With r2SCAN meta-GGA, we obtain for the O–O complex (O$_\text{i}$–O$_\text{i}$) in zinc-blende Si$_{0.5}$Ge$_{0.5}$ (space group F-43m) (an ordered alloy, charge 0, Cs symmetry, atom: the other of the defect's two O, with 1 Si and 1 Ge as neighbours) an on-site force constant along the stiffest axis (all other atoms fixed) of 39.9 eV/Å², an on-site force constant along the intermediate principal axis (all other atoms fixed) of 12.5 eV/Å² and a smallest eigenvalue of the on-site force-constant matrix with all other atoms held fixed of 1.75 eV/Å². Calculations on F on C's site next to Ti on Si's site in 4H-SiC (space group P63mc) (4H polytype, charge 0, C1 but nearly Cs symmetry, atom: the defect's F, with 1 Si and 1 Ti as neighbours) with r2SCAN meta-GGA yield an on-site force constant along the stiffest axis (all other atoms fixed) of 38.0 eV/Å², an on-site force constant along the intermediate principal axis (all other atoms fixed) of 3.54 eV/Å² and a smallest eigenvalue of the on-site force-constant matrix with all other atoms held fixed of 2.01 eV/Å².